compound & space group & system & theory & remark & result & measured \\
\hline
K$_{8}$Ba$_{4}$Y$_{4}$Se$_{11}$SI$_{3}$Br & P2$_{1}$/m, No. 11 & - & r2SCAN meta-GGA & - & formation energy -2.02 eV atom⁻¹ & - \\
YNb$_{3}$O$_{6}$ & R32, No. 155 & - & r2SCAN meta-GGA & - & average volume per atom 12.8 Å^3/atom & - \\
Cs1 Ga1 Sb4(103) slab & Pnma & - & r2SCAN meta-GGA & - & surface energy γ 0.44 J/m² & - \\
MnFeGe2 & P21 & j: 0.5, double counting: fixed, bands: r2scan, kelvin: 600 & r2SCAN+DMFT at 600 K with J = 0.5 eV and a fixed double counting & - & relative change in resistivity for a tenfold reduction in the assumed scattering rate 40 %; κ$_{el}$ (DMFT, PM phase, T = 600 K) 5.6 W/m-K & - \\
Nb$_{17}$V$_{6}$Tc$_{8}$O$_{16}$ & P4/mmm, No. 123 & - & r2SCAN meta-GGA & - & average volume per atom 12.9 Å^3/atom & - \\
ZnIrSbS$_{2}$ & Pca2$_{1}$, No. 29 & wavelength: 430, thickness: 500, diameter: 20, bias: 1.2, gap: HSE06, bands: semilocal & HSE06, with r2SCAN's spin-orbit correction & - & theoretical photodiode E$_{g}$ 2.24 eV & - \\
HgAl$_{2}$GeSb$_{4}$ & I$\bar{4}$, No. 82 & - & HSE06 hybrid DFT & - & theoretical E$_{g}$ 0.32 eV & - \\
cubic zinc indium sulfide & Fd$\bar{3}$m, No. 227 & bands: hse06, direction: fastest, kelvin: 300, field: 26, length: 50 & ensemble Monte Carlo (on r2SCAN's valleys corrected by HSE06) & - & peak drift velocity v$_{p}$ of electrons 1.46 10⁷ cm/s; electric field to reach 90% of the maximum electron drift velocity 35 kV/cm; field E$_{peak}$ of maximum electron drift velocity 48 kV/cm; drop in electron drift velocity from its peak to its value at twice the peak field 23 %; electron v$_{d}$ (26 kV/cm) 1.08 10⁷ cm/s; ensemble-averaged electron energy at a field strength of 26 kV/cm 0.058 eV & - \\
TiNF (titanium nitride fluoride) & Pmmn, No. 59 & - & HSE06 hybrid DFT & - & theoretical E$_{g}$ 1.73 eV & - \\
LiTiO$_{2}$ & P$\bar{4}$m2, No. 115 & - & r2SCAN+DMFT at 600 K with no U on the anions, paramagnetic, from the conductivity under 0.5 eV & - & DMFT plasma energy from the partial conductivity sum rule with a cutoff of 0.5 eV 2.18 eV & - \\
orthorhombic barium disilicide & - & temperature: 300 & Boltzmann equation in the hybrid HSE06 & - & HSE06-BTE ⟨κ$_{l}$⟩ at 300 K 1.32 W/m-K; lattice thermal conductivity along the least conductive direction at 300 K (BTE, HSE06) 1.15 W/m-K; κ$_{L}$,max/κ$_{L}$,min at 300 K (HSE06, BTE) 1.29; mean relative phonon linewidth at 300 K (BTE, HSE06) 2.52 %; proportion of lattice thermal conductivity due to interband phonon tunnelling at 300 K (Boltzmann transport, HSE06) 7.51 % & thermal conductivity 1.55 W/(m K) (293 K) \\
Hg$_{3}$V$_{2}$O$_{6}$ & C2/m, No. 12 & - & HSE06 hybrid DFT & - & hole Fermi surface complexity factor (HSE06) 3.2; smallest principal hole effective mass (HSE06) 0.58 m_e; maximum effective mass of holes over all directions with the HSE06 hybrid functional 7.04 m_e; minimum vertical separation between the two highest valence bands near the VBM (HSE06) 1.73 eV; assured N$_{v}$*K* for holes (HSE06) 3.2; assured hole DOS mass m$_{dh}$ calculated with the HSE06 hybrid functional 1.81 m_e & - \\
RbTe$_{2}$O$_{6}$ & R$\bar{3}$m, No. 166 & - & DD-r2SCANH with spin-orbit coupling & - & offset of the lowest direct gap above the band gap computed with DD-r²SCANH 0.00 eV & - \\
V$_{3}$Fe$_{5}$CuGe & R3m, No. 160 & - & r2SCAN meta-GGA & - & formation energy -0.01 eV atom⁻¹ & - \\
Co$_{4}$Al$_{2}$O$_{9}$ & P$\bar{3}$c1, No. 165 & temperature: 300 & HSE06 hybrid DFT & - & highest principal lattice thermal conductivity at 300 K from the Peierls–Boltzmann equation with the HSE06 hybrid functional 57.85 W/m-K; mean phonon thermal conductivity κ$_{ph}$ at 300 K for isotopically pure material (Boltzmann transport, HSE06) 56.59 W/m-K; fraction of the scattering of heat-carrying phonons arising from four-phonon (4ph) processes in an HSE06 Boltzmann transport calculation at 300 K 1.3 %; phonon MFP at 50% of cumulative κ$_{L}$ at 300 K from the HSE06 Boltzmann transport equation 157.1 nm; κ$_{L}$ along a at 300 K (HSE06, BTE) 54.84 W/m-K; κ$_{ph}$,b (300 K, HSE06 BTE) 54.84 W/m-K & - \\
CuHg$_{2}$AlTe$_{4}$ & I$\bar{4}$, No. 82 & - & HSE06 hybrid DFT & - & theoretical E$_{g}$ 0.98 eV & - \\
Sr$_{7}$LaBi$_{6}$Br$_{2}$ & Fm$\bar{3}$m, No. 225 & - & r2SCAN+rVV10 & - & average volume per atom 37.3 Å^3/atom & - \\
BaMgCd$_{4}$P$_{4}$ & P$\bar{3}$m1, No. 164 & - & r2SCAN meta-GGA & - & average volume per atom 23.1 Å^3/atom & - \\
Ti4Ge2N7 & R3m & - & r2SCAN meta-GGA & - & B$_{0}$ 170 GPa & - \\
ZnCo2S3 & I-4m2 & temperature: 300 & Boltzmann equation in r2SCAN+rVV10 & - & average phonon linewidth-to-frequency ratio at 300 K from the Boltzmann transport equation with r2SCAN 1.00 %; off-diagonal share of the lattice thermal conductivity at 300 K from r2SCAN Boltzmann transport 0.43 % & - \\
Na$_{2}$ScInS$_{4}$ & R$\bar{3}$m, No. 166 & - & r2SCAN meta-GGA & - & formation energy -1.56 eV atom⁻¹ & - \\
BiSbTe$_{4}$(01$\bar{1}$3) surface & P3m1, No. 156 & - & r2SCAN meta-GGA & may be polar & surface energy γ 0.33 J/m² & - \\
LaTiTaO$_{6}$ & P312, No. 149 & - & HSE06 hybrid DFT & - & theoretical direct gap E$_{g}$^dir 5.32 eV; theoretical band gap including spin-orbit coupling 5.15 eV & - \\
Pm3S4 & I-43d & no spin & r2SCAN+rVV10 & - & average volume per atom 21.8 Å^3/atom & - \\
TiTaC2 & P63/mmc & - & r2SCAN meta-GGA & - & net magnetic moment μ 0.00 μ_B/atom & - \\
AgSi$_{2}$P$_{3}$(1 1 2) surface & Imm2, No. 44 & - & r2SCAN+rVV10 & - & surface energy γ 0.92 J/m² & - \\
BaRb$_{2}$GeTe$_{4}$ & P1 & - & HSE06 hybrid DFT & - & theoretical E$_{g}$ 1.89 eV & - \\
ZnBeTeSe & R3m & - & r2SCAN+rVV10 & - & theoretical E$_{g}$ 1.95 eV & - \\
Cu$_{4}$Si$_{5}$S$_{8}$ & I$\bar{4}$m2, No. 119 & - & HSE06 hybrid DFT & - & theoretical E$_{g}$ 2.25 eV & - \\
chalcopyrite ZnSiP2 & I-42d & - & HSE06 with spin-orbit coupling where it matters, over all directions & - & average electron effective mass 0.35 m_e & electron mass 0.11 m_e \\
Ba$_{2}$CuTe$_{4}$ & P$\bar{4}$m2, No. 115 & - & r2SCAN meta-GGA & - & net magnetic moment μ 0.00 μ_B/atom & - \\
Sr$_{2}$ZnAs$_{2}$ & Pnma, No. 62 & temperature: 300 & Boltzmann equation in PET-MAD, on a structure that the potential relaxed and DFT didn't & - & mean lattice thermal conductivity κ$_{L}$ at 300 K (BTE, machine learning potential) 1.57 W/m-K; lattice contribution to the thermal conductivity at 300 K, maximum over all directions (Boltzmann transport, machine-learnt potential) 1.70 W/m-K; lowest principal lattice thermal conductivity (LTC) at 300 K from a phonon BTE calculation with a machine learning potential (MLP) 1.49 W/m-K; κ$_{L}$ anisotropy (max/min) at 300 K from the phonon BTE with an ML potential 1.14; mean lattice contribution to the thermal conductivity at 300 K with all elements monoisotopic (Boltzmann equation, machine-learnt potential) 1.58 W/m-K; avg. phonon linewidth/frequency (300 K, BTE, ML potential) 1.80 % & - \\